HSE06-D3(BJ)//r²SCAN+rVV10 run on α-cristobalite SiO₂(101) surface with 4.9 single silanol groups/nm², reaction Sn-O-H* + GaMe3 → Sn-O-GaMe2* + CH4 (next cycle's ligand exchange; following O-H* + SnCl4 → O-SnCl3* + HCl and then O-SnCl3* + H2O → O-SnCl2(OH)* + HCl and then O-SnCl2(OH)* + H2O → O-SnCl(OH)2* + HCl and then O-SnCl(OH)2* + H2O → O-Sn(OH)3* + HCl; the grafted Sn is bonded to one O and one OH of the surface), 1.63 nm² supercell (remark: r2SCAN+rVV10 missed its lab check on barriers; the starting surface has a lower form) finished: energy barrier relative to the adsorbed reactants = 0.82 eV, TS energy relative to isolated reactants = -0.11 eV, reverse activation energy relative to the adsorbed products = 1.65 eV, overall Ea (max. rise from any state to a later state, incl. desorption) = 0.82 eV